Compound & Space group & Functional & Energy of mixing from HfZrTi2O8 and HfZrSi2O8 in the I-4 structure [meV/atom] \\
\hline
HfZrTiSiO$_8$ & #82 & MACE-MPA-0 (machine-learned potential) & 1.689 \\